Task: estimate the DFT (PBEsol) result for the (010) surface of MgAl5 [C2/m] (5.8 Å film) (remark: doubtful).
Answer: mean density of states in a window of roughly ±0.2 eV centred on EF 0.335 states/eV per atom

Q: What does PBE+SOC give for a (001)-oriented film of NiHf (about 10 Å thick, with titanium in place of the outermost hafnium)?
A: The mean density of states in a window of roughly ±0.2 eV centred on EF is 0.949 states/eV per atom.